With r2SCAN+U, an upper bound, we obtain for BiFeO3 (Cm) an energy barrier for polarization reversal of 117.9 meV per atom.